Formula	Case	Method	net Bader charge on Lu in the ground state [e]
monoclinic hafnia	complex of Lu replacing Hf and S replacing O, charge -1, on the O site with 3 Hf at 2.04 to 2.14 Å, atom: Lu with 6 O at 2.14 to 2.33 Å and 1 S at 2.63 Å, part of the defect	r2SCAN	2.17